First-principles data

* a bilayer of WSiGeN4 (N-Ge-N-W-N-Si-N from the bottom) on WSi2N4 midway between AbBcBbA BaAcAaB and AbBcBbA CbBaBbC stacking, sites lettered from the bottom, anions in capitals, strained to a common lattice: optB86b-vdW (remark: not checked against measurements) energy relative to AbBcBbA BaAcAaB stacking 30.74 meV per unit cell, interlayer spacing between the facing atomic planes 3.027 Å, electrostatic potential step (vacuum above minus below) 547.1 mV